Computed values

HSE06 ΔSCF on r²SCAN geometries predicts that an In atom (neighbours O at 2.08, 2.13, 2.22, 2.26, 2.27 and 2.58 Å; nearest metal In at 3.17 Å; 2.59 Å from the defect) at interstitial H (charge +1; as a hydroxyl; nearest metals Ga at 2.4 Å, Zn at 2.4 Å, Zn at 2.6 Å, In at 2.6 Å and In at 2.7 Å) in In-Ga-Zn oxide (amorphous, 3:2:1 metal atomic ratio) (remark: not checked against measurements; a learned potential made the glass; without the cell's charged background, about 0.2 eV higher per unit of positive charge) has a core-level In 3d binding-energy shift (relative to its element's mean in the defect-free film) of 0.29 eV.
LAK ΔSCF on r²SCAN geometries predicts that an In atom (neighbours O at 2.09, 2.14, 2.14, 2.19, 2.30 and 2.49 Å; nearest metal Ga at 3.25 Å; 2.03 Å from the defect) at an O vacancy (charge +2; the missing O was bonded to 2 In and 1 Ga; nearest metals In at 2.0 Å, In at 2.1 Å, Ga at 2.4 Å, In at 2.9 Å and Ga at 3.4 Å) in amorphous InGaO_x (In/Ga = 2/1) (remark: not checked against measurements; a learned potential made the glass; includes a lasting rearrangement of the glass; without the cell's charged background, about 0.2 eV higher per unit of positive charge) has a core-level In 3d binding-energy shift (relative to its element's mean in the defect-free film) of 0.07 eV.
HSE06 ΔSCF on r²SCAN geometries gives an In atom (neighbours O at 2.12, 2.14, 2.15, 2.19, 2.29 and 2.45 Å; nearest metal Ga at 3.16 Å; 2.88 Å from the defect) at interstitial H (charge +1; as a hydroxyl; nearest metals Ga at 2.5 Å, Zn at 2.6 Å, Zn at 2.8 Å, In at 2.9 Å and In at 2.9 Å) in amorphous In-Ga-Zn oxide (In:Ga:Zn = 2:3:1) (remark: not checked against measurements; a learned potential made the glass; without the cell's charged background, about 0.2 eV higher per unit of positive charge) a core-level In 3d binding-energy shift (relative to its element's mean in the defect-free film) of 0.31 eV.
LAK ΔSCF on r²SCAN geometries gives an In atom (with a share of the trapped electrons; neighbours O at 2.11, 2.21, 2.21 and 2.57 Å; nearest metal Zn at 2.55 Å; 3.24 Å from the defect) at interstitial H (charge -1; as a hydroxyl; nearest metals Zn at 2.4 Å, Zn at 2.4 Å, Zn at 2.7 Å, Zn at 2.7 Å and Zn at 3.0 Å) in amorphous In-Zn oxide (In:Zn = 1:5) (remark: not checked against measurements; a learned potential made the glass; it may ionize in a larger cell; metals trap two of the electrons, and in HSE06 such forms are almost never as stable as charge +1; includes a lasting rearrangement of the glass; without the cell's charged background, about 0.2 eV higher per unit of positive charge) a core-level In 3d binding-energy shift (relative to its element's mean in the defect-free film) of -0.34 eV.
r²SCAN ΔSCF predicts that an In atom (with a share of the trapped electrons; neighbours O at 2.17, 2.22, 2.26, 2.29 and 2.34 Å; nearest metal In at 2.86 Å; 1.82 Å from the defect) at an O vacancy with one H 2.8 Å away (charge -1; as H on metal; the missing O was bonded to 3 In; the metals nearest to the vacant site are In at 1.6 Å, In at 1.8 Å, In at 2.3 Å, In at 3.2 Å and Ga at 3.6 Å) in amorphous In-Ga-Zn oxide (In:Ga:Zn = 3:1:1) (remark: not checked against measurements; a learned potential made the glass; it may ionize in a larger cell; metals trap two of the electrons, and in HSE06 such forms are almost never as stable as charge +1; without the cell's charged background, about 0.2 eV higher per unit of positive charge) has a core-level In 3d binding-energy shift (relative to its element's mean in the defect-free film) of -0.35 eV.
LAK ΔSCF on r²SCAN geometries predicts that an In atom (with a share of the trapped electrons; neighbours O at 2.14, 2.16 and 2.26 Å; nearest metal Zn at 2.56 Å; 3.63 Å from the defect) at interstitial H (charge -1; as a hydroxyl; nearest metals Zn at 2.3 Å, Zn at 2.4 Å, Ga at 2.6 Å, Zn at 2.6 Å and In at 3.0 Å) in In-Ga-Zn oxide (amorphous, 1:3:6 metal atomic ratio) (remark: not checked against measurements; a learned potential made the glass; metals trap two of the electrons, and in HSE06 such forms are almost never as stable as charge +1; includes a lasting rearrangement of the glass; without the cell's charged background, about 0.2 eV higher per unit of positive charge) has a core-level In 3d binding-energy shift (relative to its element's mean in the defect-free film) of -0.11 eV.
r²SCAN ΔSCF gives the nearest metal to an H on metal at an O vacancy holding one H (charge +1) in In-Ga-Zn oxide (amorphous, 4:1:1 metal atomic ratio) (remark: not checked against measurements; a learned potential made the glass; without the cell's charged background, about 0.2 eV higher per unit of positive charge; some sites include a lasting rearrangement of the glass) a core-level In 3d binding-energy shift (relative to its element's mean in the defect-free film, mean over 14 sites where that is In) of 0.19 eV, a core-level In 3d binding-energy shift (relative to its element's mean in the defect-free film, lowest of 14 sites where that is In) of -0.09 eV, a core-level In 3d binding-energy shift (relative to its element's mean in the defect-free film, highest of 14 sites where that is In) of 0.49 eV, a core-level In 3d binding-energy shift (relative to its element's mean in the defect-free film, mean over the 6 sites where it's bonded to 4 O and 1 H) of 0.19 eV and a core-level In 3d binding-energy shift (relative to its element's mean in the defect-free film, mean over the 8 sites where it's bonded to 5 O and 1 H) of 0.20 eV.
HSE06 ΔSCF gives an In atom (bonded to 5 O at 2.03 to 2.28 Å; 4.2 Å from the defect's centre; 3.1 Å into the amorphous In2O3 from the interface) at an O vacancy with added N (charge +5; 0.4 Å into the amorphous In2O3 from the interface) in a stack of amorphous HfO2 film on amorphous In2O3 (remark: atoms' shifts narrowly missed their lab check; one small model of the interface; includes a wider rearrangement of the stack; an unsure alignment; atoms move off their sites; the passivant doesn't stay bonded at the defect; a lower structure may be missing) a core-level In 3d binding-energy shift (relative to the mean line inside the amorphous In2O3 without the defect) of 0.33 eV.
HSE06 ΔSCF on r²SCAN geometries predicts that an In atom (with a share of the trapped electrons; neighbours O at 2.22, 2.31, 2.32 and 2.45 Å; nearest metal In at 2.84 Å; 3.53 Å from the defect) at interstitial H (charge -1; as a hydroxyl; nearest metals Zn at 2.7 Å, In at 2.7 Å, In at 3.1 Å, Zn at 3.2 Å and Ga at 3.3 Å) in In-Ga-Zn oxide (amorphous, 1:4:1 metal atomic ratio) (remark: not checked against measurements; a learned potential made the glass; metals trap two of the electrons, and in HSE06 such forms are almost never as stable as charge +1; without the cell's charged background, about 0.2 eV higher per unit of positive charge) has a core-level In 3d binding-energy shift (relative to its element's mean in the defect-free film) of -0.15 eV.
HSE06 ΔSCF on r²SCAN geometries gives an In atom (with a share of the trapped electrons; neighbours O at 2.12, 2.12, 2.22 and 2.51 Å; nearest metal In at 2.89 Å; 4.39 Å from the defect) at interstitial H (charge -1; as a hydroxyl; nearest metals Zn at 2.6 Å, In at 2.7 Å, In at 3.0 Å, In at 3.1 Å and In at 3.1 Å) in In-Ga-Zn oxide (amorphous, 2:1:1 metal atomic ratio) (remark: not checked against measurements; a learned potential made the glass; metals trap two of the electrons, and in HSE06 such forms are almost never as stable as charge +1; includes a lasting rearrangement of the glass; without the cell's charged background, about 0.2 eV higher per unit of positive charge) a core-level In 3d binding-energy shift (relative to its element's mean in the defect-free film) of -0.53 eV.
LAK ΔSCF on r²SCAN geometries predicts that an In atom (with a share of the trapped electrons; neighbours O at 2.08, 2.25, 2.36 and 2.49 Å; nearest metal Zn at 2.76 Å; 1.8 Å from the defect) at an O vacancy with one H 4.4 Å away (charge -1; as H on metal; the missing O was bonded to 2 In and 2 Zn; the metals nearest to the vacant site are In at 1.8 Å, In at 2.0 Å, Zn at 2.2 Å, Zn at 3.2 Å and In at 3.5 Å) in amorphous In-Zn oxide (In:Zn = 2:1) (remark: not checked against measurements; a learned potential made the glass; the structure isn't a minimum in HSE06; it may ionize in a larger cell; metals trap two of the electrons, and in HSE06 such forms are almost never as stable as charge +1; without the cell's charged background, about 0.2 eV higher per unit of positive charge) has a core-level In 3d binding-energy shift (relative to its element's mean in the defect-free film) of -0.31 eV.
LAK ΔSCF on r²SCAN geometries predicts that an In atom (with a share of the trapped electrons; neighbours O at 2.06, 2.22, 2.23 and 2.37 Å; nearest metal In at 2.93 Å; 1.95 Å from the defect) at an O vacancy holding one H (charge -1; as H on metal; the missing O was bonded to 3 In; nearest metals In at 1.7 Å, In at 1.9 Å, In at 2.3 Å, Zn at 3.0 Å and In at 3.8 Å) in amorphous InZnO_x (In/Zn = 5/1) (remark: not checked against measurements; a learned potential made the glass; it may ionize in a larger cell; metals trap two of the electrons, and in HSE06 such forms are almost never as stable as charge +1; without the cell's charged background, about 0.2 eV higher per unit of positive charge) has a core-level In 3d binding-energy shift (relative to its element's mean in the defect-free film) of -0.50 eV.
r²SCAN ΔSCF gives an In atom (neighbours O at 2.07, 2.09, 2.10, 2.11 and 2.33 Å; nearest metal Ga at 2.99 Å; 2.66 Å from the defect) at interstitial H (charge +1; as a hydroxyl; nearest metals Ga at 2.3 Å, In at 2.4 Å, Ga at 2.5 Å, In at 2.7 Å and Ga at 2.8 Å) in amorphous InGaO_x (In/Ga = 1/5) (remark: not checked against measurements; a learned potential made the glass; without the cell's charged background, about 0.2 eV higher per unit of positive charge) a core-level In 3d binding-energy shift (relative to its element's mean in the defect-free film) of -0.12 eV.
LAK ΔSCF on r²SCAN geometries gives an In atom (neighbours O at 2.07, 2.15, 2.19, 2.29 and 2.32 Å; H at 1.86 Å; nearest metal In at 3.13 Å; 1.86 Å from the defect) at an O vacancy with one H 3.2 Å away (charge -1; as H on metal; the missing O was bonded to 4 In; the metals nearest to the vacant site are In at 1.8 Å, In at 1.8 Å, In at 2.4 Å, In at 3.8 Å and In at 3.8 Å) in amorphous In-Ga oxide (In:Ga = 3:1) (remark: not checked against measurements; a learned potential made the glass; metals trap two of the electrons, and in HSE06 such forms are almost never as stable as charge +1; without the cell's charged background, about 0.2 eV higher per unit of positive charge) a core-level In 3d binding-energy shift (relative to its element's mean in the defect-free film) of -0.41 eV.
r²SCAN ΔSCF on HSE06 geometries predicts that an In atom (bonded to 5 O at 2.04 to 2.43 Å; 3.5 Å from the defect's centre; 0.5 Å into the amorphous InGaZnO4 from the interface) at an O vacancy with added S (charge +6; 0.9 Å into the amorphous InGaZnO4 from the interface) in a stack of amorphous Al2O3 on amorphous InGaZnO4 (remark: atoms' shifts narrowly missed their lab check; one small model of the interface; includes a wider rearrangement of the stack; an unsure alignment; atoms move off their sites) has a core-level In 3d binding-energy shift (relative to the mean line inside the amorphous InGaZnO4 without the defect) of 1.27 eV.
r²SCAN ΔSCF gives an In atom (with a share of the trapped electrons; neighbours O at 2.10, 2.21, 2.34 and 2.41 Å; nearest metal In at 2.98 Å; 2.09 Å from the defect) at an O vacancy with one H 4.1 Å away (charge -1; as H on metal; the missing O was bonded to 2 Ga and 1 Zn; the metals nearest to the vacant site are In at 2.0 Å, In at 2.1 Å, In at 2.4 Å, Ga at 2.8 Å and Ga at 3.5 Å) in glassy InGaZnO4 (remark: not checked against measurements; a learned potential made the glass; it may ionize in a larger cell; metals trap two of the electrons, and in HSE06 such forms are almost never as stable as charge +1; without the cell's charged background, about 0.2 eV higher per unit of positive charge) a core-level In 3d binding-energy shift (relative to its element's mean in the defect-free film) of -0.85 eV.
r²SCAN ΔSCF predicts that an In atom (neighbours O at 2.13, 2.15, 2.21, 2.22 and 2.28 Å; H at 1.93 Å; nearest metal Zn at 3.13 Å; 1.92 Å from the defect) at an O vacancy holding one H (charge +1; as H on metal; the missing O was bonded to 3 In; nearest metals In at 1.9 Å, In at 2.3 Å, In at 2.6 Å, Zn at 3.3 Å and Zn at 3.3 Å) in amorphous InZnO_x (In/Zn = 1/1) (remark: not checked against measurements; a learned potential made the glass; includes a lasting rearrangement of the glass; without the cell's charged background, about 0.2 eV higher per unit of positive charge) has a core-level In 3d binding-energy shift (relative to its element's mean in the defect-free film) of -0.12 eV.
HSE06 ΔSCF on r²SCAN geometries gives an In atom (with a share of the trapped electrons; neighbours O at 2.15, 2.15, 2.16 and 2.32 Å; nearest metal Ga at 2.96 Å; 1.74 Å from the defect) at an O vacancy (charge 0; the missing O was bonded to 3 In and 1 Ga; nearest metals In at 1.7 Å, Ga at 1.8 Å, In at 2.2 Å, In at 2.6 Å and Ga at 3.0 Å) in amorphous InGaO_x (In/Ga = 1/1) (remark: not checked against measurements; a learned potential made the glass) a core-level In 3d binding-energy shift (relative to its element's mean in the defect-free film) of -0.92 eV.
LAK ΔSCF on r²SCAN geometries predicts that an In atom (with a share of the trapped electrons; neighbours O at 2.17, 2.20 and 2.42 Å; nearest metal Ga at 3.08 Å; 2.93 Å from the defect) at interstitial H (charge -1; as a hydroxyl; nearest metals In at 2.6 Å, In at 2.6 Å, Zn at 2.8 Å, In at 2.9 Å and Zn at 3.1 Å) in In-Ga-Zn oxide (amorphous, 2:1:2 metal atomic ratio) (remark: not checked against measurements; a learned potential made the glass; it may ionize in a larger cell; metals trap two of the electrons, and in HSE06 such forms are almost never as stable as charge +1; without the cell's charged background, about 0.2 eV higher per unit of positive charge) has a core-level In 3d binding-energy shift (relative to its element's mean in the defect-free film) of -0.70 eV.
HSE06 ΔSCF on r²SCAN geometries predicts that an In atom (with a share of the trapped electrons; neighbours O at 2.10, 2.20, 2.27 and 2.29 Å; nearest metal In at 2.83 Å; 3.26 Å from the defect) at interstitial H (charge -1; as a hydroxyl; nearest metals In at 2.6 Å, In at 2.7 Å, In at 2.9 Å, In at 3.2 Å and In at 3.2 Å) in amorphous In2O3 (remark: not checked against measurements; a learned potential made the glass; metals trap two of the electrons, and in HSE06 such forms are almost never as stable as charge +1; includes a lasting rearrangement of the glass; without the cell's charged background, about 0.2 eV higher per unit of positive charge) has a core-level In 3d binding-energy shift (relative to its element's mean in the defect-free film) of -0.22 eV.
PBEsol ΔSCF on r²SCAN geometries gives a P-site vacancy adjacent to substitutional Cd on the In site (V_P–Cd_In) in ZB indium phosphide (charge 0, atom: In with 3 P at 2.61 to 2.67 Å and 1 In at 3.19 Å, 2.1 Å from the defect) (remark: such values missed their lab check, which had only other elements; one k-point can split like atoms by about 0.3 eV) a core-level In 3d binding-energy shift (relative to the perfect crystal) of -0.07 eV.
HSE06 ΔSCF on r²SCAN geometries gives an In atom (neighbours O at 2.07, 2.22, 2.24 and 2.29 Å; H at 1.78 Å; nearest metal In at 3.29 Å; 1.78 Å from the defect) at an O vacancy holding two H (charge +2; as one H on metal and a hydroxyl; the missing O was bonded to 3 In and 1 Zn; nearest metals In at 2.0 Å, Zn at 2.3 Å, In at 2.4 Å, In at 2.8 Å and Zn at 2.8 Å) in In-Ga-Zn oxide (amorphous, 2:1:3 metal atomic ratio) (remark: not checked against measurements; a learned potential made the glass; without the cell's charged background, about 0.2 eV higher per unit of positive charge) a core-level In 3d binding-energy shift (relative to its element's mean in the defect-free film) of 0.39 eV.
HSE06 ΔSCF on r²SCAN geometries gives a metal with a share of the trapped electrons at an O vacancy (charge 0) in amorphous InGaO_x (In/Ga = 1/2) (remark: not checked against measurements; a learned potential made the glass; some sites may ionize in a larger cell; some sites include a lasting rearrangement of the glass) a core-level In 3d binding-energy shift (relative to its element's mean in the defect-free film, mean over the 5 sites where it's bonded to 5 O) of -0.38 eV.
PBEsol ΔSCF on HSE06 geometries gives an In atom (bonded to 2 O at 2.06 to 2.32 Å and 2 P at 2.52 to 2.55 Å; 2.6 Å from the defect's centre; 0.8 Å into the InP from the interface) at interstitial H (charge +1; at the interface) in a stack of HfO2 on InP(001) (In-term.) (remark: atoms' shifts narrowly missed their lab check; one small model of the interface) a core-level In 3d binding-energy shift (relative to the same atom without the defect) of 0.31 eV, an initial-state part of the In 3d shift (relative to the same atom without the defect) of 0.38 eV and a final-state (screening) part of the In 3d shift (relative to the same atom without the defect) of -0.07 eV.
r²SCAN ΔSCF predicts that an In atom (with a share of the trapped electrons; neighbours O at 2.13, 2.18 and 2.29 Å; nearest metal Zn at 2.63 Å; 2.85 Å from the defect) at interstitial H (charge -1; as a hydroxyl; nearest metals Ga at 2.3 Å, Zn at 2.4 Å, In at 2.7 Å, Zn at 2.8 Å and In at 2.9 Å) in In-Ga-Zn oxide (amorphous, 5:1:3 metal atomic ratio) (remark: not checked against measurements; a learned potential made the glass; it may ionize in a larger cell; metals trap two of the electrons, and in HSE06 such forms are almost never as stable as charge +1; includes a lasting rearrangement of the glass; without the cell's charged background, about 0.2 eV higher per unit of positive charge) has a core-level In 3d binding-energy shift (relative to its element's mean in the defect-free film) of -0.72 eV.
r²SCAN ΔSCF predicts that an In atom (with a share of the trapped electrons; neighbours O at 2.03, 2.13, 2.13, 2.30 and 2.40 Å; nearest metal In at 2.90 Å; 2.17 Å from the defect) at an O vacancy (charge 0; the missing O was bonded to 4 In; nearest metals In at 2.0 Å, In at 2.1 Å, In at 2.2 Å, In at 2.6 Å and Ga at 3.5 Å) in In-Ga-Zn oxide (amorphous, 3:1:2 metal atomic ratio) (remark: not checked against measurements; a learned potential made the glass; includes a lasting rearrangement of the glass) has a core-level In 3d binding-energy shift (relative to its element's mean in the defect-free film) of -0.41 eV.
r²SCAN ΔSCF on HSE06 geometries gives an In atom (bonded to 4 O at 2.16 to 2.34 Å and 1 Ga at 2.77 Å; 1.9 Å from the defect's centre; 6.3 Å into the amorphous InGaZnO4 from the other interface) at an O vacancy (charge 0; 6.3 Å into the amorphous InGaZnO4 from the interface) in a stack of amorphous HfO2 film on amorphous InGaZnO4 (remark: atoms' shifts narrowly missed their lab check; one small model of the interface; includes a wider rearrangement of the stack) a core-level In 3d binding-energy shift (relative to the mean line inside the amorphous InGaZnO4 without the defect) of 0.04 eV.